Simulation summary

Q: What does DFT (r2SCAN) give for the Si–B complex (Si_Al–B_Al) in AlN (aluminum nitride) (charge -1, C1 symmetry, local vibrational mode: the 4th highest of 4, in a phonon gap) (remark: its lab check passed, but had no case like this)?
A: The change in harmonic wavenumber when the defect's boron-11 atom is replaced by boron-10 is 5.1 cm^-1.

Q: What does r2SCAN + one-dimensional multiphonon theory with HSE06 coupling give for a Co substitutional on Ge in rutile germanium dioxide (spin magnetic moments of 1 and 0 μB in charge states 0 and -1, respectively) (remark: a lower electronic state was found; from an extrapolated curve; other routes probably dominate; depends on where the coupling is taken; such values missed their lab check badly, and real capture can be far faster)?
A: The hole capture cross section by direct multiphonon emission at 300 K for the defect in charge state -1 is 1.7e-14 cm².